Within PET-OMat-S (machine-learned potential), CrAu3 [Pm-3m] is found to have a B0 of 118 GPa.
Within HSE06, SrCaAu2Zn [Imm2] is found to have a frequency of the lowest Γ-point optical mode (negative values denote imaginary frequencies) of 54.83 1/cm.
ScRhNi2 [P4/mmm] was studied in LDA (remark: doubtful; without LO-TO splitting), where its highest-frequency Γ mode without LO–TO splitting equals 284 1/cm.
HgZn5Se6 [C222] was studied in optPBE-vdW, where its calculated electronic band gap equals 0.59 eV.
HfSeH2 [Pmn21] was studied in PET-OMAD-S (machine-learned potential), where its V/N equals 11.5 Å^3/atom.
NbZnI4 [C2/m] (using the NbCdI4 cell parameters) was studied in r2SCAN+D3(BJ), where its frequency of the lowest Γ-point optical mode (negative values denote imaginary frequencies) equals 51.11 1/cm.
α-Ga2O3 [R-3c] was studied in r2SCAN+D3(BJ)-ATM, where its calculated direct band gap equals 3.807 eV. When Ga2O3 (R-3c) is measured, the smallest direct gap is 5.3 eV (α (corundum)).
Within Stillinger-Weber (force field), ordered Hg0.2Zn0.8S0.2Te0.8 [R3m] is found to have a V/N of 27.3 Å^3/atom.
Nb6SnBi [Pm-3] was studied in r2SCAN, where its B0 equals 169 GPa.
pyrochlore scandium disilicate was studied in HSE06, where its calculated direct band gap equals 5.783 eV.
Sr4Au4InAg3 [P1] was studied in PET-OMAD-S (machine-learned potential), where its B0 equals 54 GPa.
Cd2TiSe2S2 [Fmm2] was studied in TASK, where its average electron effective mass equals 0.70 m0.